DFT results

rVV10 run on HgF2 in Pnma, +3% uniaxial strain along [100] finished: calculated band gap = 0.60 eV
DFT (r2SCAN) run on monoclinic PbCd2ZnSe4 in Pm, +2.4% biaxial strain in (001), no Poisson relaxation finished: calculated band gap = 0.84 eV
hybrid DFT (HSE06) run on tetragonal LiKSO4 in I-4 finished: calculated band gap = 7.17 eV
hybrid DFT (HSE06) run on orthorhombic Ag2ZnPbS2Te2 in Fmm2 finished: calculated band gap = 0.00 eV
hybrid DFT (HSE06) run on rhombohedral Ge2C3 in R3m finished: calculated band gap = 0.62 eV
DFT-PBEsol run on tetragonal CsZn4P3 in P4/mmm, +1.2% axial strain in the [001] direction (remark: doubtful: the gap is so narrow that the bands may be crossed or inverted) finished: calculated band gap = 0.07 eV
r2SCAN+D3(BJ) run on trigonal Ta2W3CN4 in P3m1 finished: calculated band gap = 0.00 eV
optPBE-vdW run on monoclinic WSeTe in C2/m finished: calculated band gap = 0.00 eV
GLLB-SC run on monoclinic Cd3PI3 in Pm finished: calculated band gap = 2.46 eV
hybrid DFT (HSE06) run on tetragonal TiNiAg in I4mm finished: calculated band gap = 0.00 eV
hybrid DFT (HSE06) run on hexagonal LaIrNi in P-6m2 finished: calculated band gap = 0.00 eV
HSE12s run on W2C in I4/mcm finished: calculated band gap = 0.00 eV; vs measured: W2C (orthorhombic, Pbcn): band gap = 0 eV (metallic, no gap)
hybrid DFT (HSE06) run on rhombohedral BaCa3Si8 in R32 finished: calculated band gap = 0.00 eV
hybrid DFT (HSE06) run on TiNbCu4Al2 in Pmm2 finished: calculated band gap = 0.00 eV
hybrid DFT (HSE06) run on orthorhombic RaMg2TeS2 in Immm finished: calculated band gap = 2.24 eV
optB88-vdW run on hexagonal ScAu4Sn in P6/mmm finished: calculated band gap = 0.00 eV
DFT (r2SCAN) run on trigonal RbScZnBr6 in P312 finished: calculated band gap = 3.36 eV
DFT-PBEsol run on orthorhombic CaAu2GeS4 in I222 (remark: doubtful: it relaxed to a cell whose proportions differ from the given one's by over 8%) finished: calculated band gap = 0.85 eV
hybrid DFT (HSE06) run on trigonal W2TiMoSe8 in P3m1 (remark: doubtful: the gap is so narrow that the bands may be crossed or inverted) finished: calculated band gap = 0.11 eV
HISS+SOC run on orthorhombic Nb3CuAu2Zn6 in Cmmm, uniaxial strain ∥ [010]: -3.6%, transverse dimensions constant finished: calculated band gap = 0.00 eV
DFT (r2SCAN) run on tetragonal Ga2STe2 in I41md finished: calculated band gap = 1.23 eV
HSE12 run on rhombohedral In4AlAs4Sb in R3m finished: calculated band gap = 0.76 eV
MS2 run on ScAgSe2 in R3m finished: calculated band gap = 1.16 eV
r2SCAN+SOC run on In4GaAsSb4 in Imm2, at 3 GPa finished: calculated band gap = 0.00 eV